Computed values

* monoclinic Sr₅SeS₄ (space group C2/m, #12), negative charge carriers (e⁻): r²SCAN + SOC Seebeck coefficient at 600 K and a carrier concentration of 1e+18 cm⁻³ -586 μV K⁻¹, Seebeck coefficient at 600 K and a carrier concentration of 1e+19 cm⁻³ -389 μV K⁻¹, Seebeck coefficient at 600 K and a carrier concentration of 1e+20 cm⁻³ -200 μV K⁻¹, Seebeck coefficient at 600 K and a carrier concentration of 1e+21 cm⁻³ -59 μV K⁻¹
* monoclinic C₆H₄Cu₂N₄S₂ (space group P2₁/c, #14), holes: HSE06 + SOC Seebeck coefficient at 600 K and a carrier concentration of 1e+18 cm⁻³ 712 μV K⁻¹, Seebeck coefficient at 600 K and a carrier concentration of 1e+19 cm⁻³ 514 μV K⁻¹, Seebeck coefficient at 600 K and a carrier concentration of 1e+20 cm⁻³ 320 μV K⁻¹, Seebeck coefficient at 600 K and a carrier concentration of 1e+21 cm⁻³ 145 μV K⁻¹